First-principles data

[r2SCAN] CrFe2Pt4 in C2/m, #12: formation energy = -0.4 eV/atom